Within r2SCAN, Ag1 Cr2 Cu1 S8 Ti2 (No. 44) is found to have a mean Ag–neighbor distance (4 nearest neighbors) of 2.412 Å.